Calculated properties

Compound  Case  Functional  Remark  Result
underdense amorphous InGaZnO4 of density 5.53 g/cm³  O atom (bonded to 2 In and 2 Zn; 2.58 Å from the defect) at an O vacancy holding two H (charge 0; as two H on metals; the missing O was bonded to 2 In, 1 Ga and 1 Zn; nearest metals Ga at 1.7 Å, Zn at 2.1 Å, In at 2.5 Å, In at 2.8 Å and Ga at 2.9 Å)  LAK on r²SCAN geometries  such values missed their lab check; a learned potential made the glass  ¹⁷O NMR quadrupolar coupling parameter C_Q -1.69 MHz
amorphous In-Ga-Zn-O (In:Ga:Zn = 2:1:2)  O atom (bonded to 2 Ga and 1 Zn; 2.61 Å from the defect) at interstitial H (charge +1; as a hydroxyl; nearest metals Ga at 2.3 Å, Zn at 2.4 Å, Ga at 2.5 Å, Ga at 2.9 Å and In at 3.3 Å)  LAK on r²SCAN geometries  such values missed their lab check; a learned potential made the glass; includes a lasting rearrangement of the glass  ¹⁷O NMR quadrupolar coupling parameter C_Q 4.99 MHz
amorphous In-Ga-Zn oxide (In:Ga:Zn = 4:1:1)  O atom (bonded to 3 In and 1 Zn; 2.44 Å from the defect) at interstitial H (charge -1; as a hydroxyl; nearest metals In at 2.3 Å, Zn at 2.4 Å, In at 2.5 Å, Zn at 2.5 Å and In at 2.7 Å)  LAK on r²SCAN geometries  such values missed their lab check; a learned potential made the glass; it may ionize in a larger cell; metals trap two of the electrons, and in HSE06 such forms are almost never as stable as charge +1  ¹⁷O NMR quadrupolar coupling parameter C_Q 1.68 MHz
amorphous In-Ga mixed oxide with a molar In-to-Ga ratio of 3:1  O atom (neighbours Ga at 1.86 Å (which has 4 O), In at 2.09 Å (6 O), In at 2.15 Å (6 O); 3.41 Å from the defect) at an O vacancy (charge +2; the missing O was bonded to 3 In and 1 Ga; nearest metals In at 2.4 Å, In at 2.4 Å, In at 2.7 Å, Ga at 3.0 Å and Ga at 3.5 Å)  LAK on r²SCAN geometries  such values missed their lab check; a learned potential made the glass; includes a lasting rearrangement of the glass  ¹⁷O NMR quadrupolar coupling parameter C_Q 3.23 MHz; asymmetry parameter of the nuclear quadrupole interaction 0.69
amorphous In-Ga-Zn-O (In:Ga:Zn = 1:3:2)  O atom (bonded to 2 Ga and 1 Zn; 2.67 Å from the defect) at an O vacancy holding one H (charge -1; as H on metal; the missing O was bonded to 1 In and 2 Ga; nearest metals Ga at 1.8 Å, Ga at 2.0 Å, Ga at 2.8 Å, In at 3.0 Å and Zn at 3.3 Å)  HSE06 on r²SCAN geometries  such values missed their lab check; a learned potential made the glass; metals trap two of the electrons, and in HSE06 such forms are almost never as stable as charge +1; includes a lasting rearrangement of the glass  ¹⁷O NMR quadrupolar coupling parameter C_Q 5.95 MHz
amorphous In-Ga-Zn-O (In:Ga:Zn = 5:1:6)  O atom (bonded to 2 In and 1 Zn; to 2 In and 2 Zn without the defect; 3.36 Å from the defect) at an O vacancy (charge 0; the missing O was bonded to 1 In and 3 Zn; nearest metals In at 1.5 Å, Zn at 1.5 Å, Zn at 2.4 Å, Zn at 2.9 Å and In at 3.5 Å)  HSE06 on r²SCAN geometries  such values missed their lab check; a learned potential made the glass; it may ionize in a larger cell  ¹⁷O NMR quadrupolar coupling parameter C_Q 2.92 MHz
amorphous Ga-Zn oxide (Ga:Zn = 1:1)  O atom (bonded to 1 Ga and 3 Zn; 3.84 Å from the defect) at an O vacancy (charge 0; the missing O was bonded to 1 Ga and 3 Zn; nearest metals Ga at 1.6 Å, Zn at 1.8 Å, Zn at 2.5 Å, Zn at 2.7 Å and Ga at 3.6 Å)  r2SCAN  such values missed their lab check; a learned potential made the glass  ¹⁷O NMR quadrupolar coupling parameter C_Q 4.16 MHz; asymmetry parameter of the nuclear quadrupole interaction 0.70
amorphous In-Ga mixed oxide with a molar In-to-Ga ratio of 2:1  O atom (bonded to 2 In and 2 Ga at 1.86 to 2.44 Å), non-defective cell, melt-quench realization 2  HSE06 on r²SCAN geometries  such values missed their lab check; a learned potential made the glass  ¹⁷O NMR quadrupolar coupling parameter C_Q 2.72 MHz